Simulation summary

We ran rev-vdW-DF2 on adsorbed Al(CH3)3 on Mo(110) with preadsorbed F at 7.1 atoms/nm² (slab area 1.12 × 10⁻¹⁴ cm² per cell) (remark: this method missed its lab check on clean surfaces; the layer rearranges into a higher form than its reference, and a lower one may exist; an adsorbed state may be short-lived) and found that its change in adsorption energy from the clean surface (positive if weaker) is 0.39 eV.
We ran RPBE//rev-vdW-DF2 on Rh(CH2CHCHCH2)Cp adsorbed on Rh(211) precovered with 11.2 H per nm² (1.78 nm² cell) (remark: the same calculation in rev-vdW-DF2 missed its lab check on clean surfaces; it binds differently on the clean surface) and found that its change in adsorption energy from the clean surface (positive if weaker) is 1.21 eV.